Computed values

Bi2CoHfO6 [P21/c] was studied in r2SCAN, where its largest atomic magnetic moment equals 2.59 Bohr magnetons, its magnetization equals 0.00 T and its energy advantage of parallel spin alignment over the best alternative arrangement equals -2 meV per magnetic atom. FeOF [Pmn21] was studied in r2SCAN, where its largest atomic magnetic moment equals 3.69 Bohr magnetons, its magnetization equals 0.00 T and its energy advantage of parallel spin alignment over the best alternative arrangement equals -342 meV per magnetic atom. As measured, FeOF (tetragonal, P42/mnm) has an ordered moment of 4.8 μB (for Fe, neutron diffraction). Within r2SCAN+U, V2ReBr8 [C2/m] is found to have a largest atomic magnetic moment of 2.51 Bohr magnetons, a magnetization of 0.00 T and an energy advantage of parallel spin alignment over the best alternative arrangement of -30 meV per magnetic atom. Sr2CoO4 [No. 40] was studied in r2SCAN+U, where its largest atomic magnetic moment equals 2.98 Bohr magnetons, its magnetization equals 0.00 T and its energy advantage of parallel spin alignment over the best alternative arrangement equals -4 meV per magnetic atom. Within r2SCAN, Y2MnCoC2 [No. 136] is found to have a largest atomic magnetic moment of 2.82 Bohr magnetons, a magnetization of 0.00 T, a magnitude of the spin polarisation P at the Fermi energy of 0.0 % and an energy advantage of parallel spin alignment over the best alternative arrangement of -190 meV per magnetic atom. Within r2SCAN, K2Fe5S6 [No. 22] is found to have a largest atomic magnetic moment of 3.09 Bohr magnetons, a magnetization of 0.00 T and an energy advantage of parallel spin alignment over the best alternative arrangement of -204 meV per magnetic atom. Within r2SCAN, Y2PbB2 [No. 187] is found to have a largest atomic magnetic moment of 0.07 Bohr magnetons, a magnetization of 0.05 T, a magnitude of the spin polarisation P at the Fermi energy of 11 % and an energy advantage of parallel spin alignment over the best alternative arrangement of 6 meV per magnetic atom. Within r2SCAN, Cr2WMoO8 [C2] is found to have a largest atomic magnetic moment of 2.49 Bohr magnetons, a magnetization of 0.00 T and an energy advantage of parallel spin alignment over the best alternative arrangement of -4 meV per magnetic atom.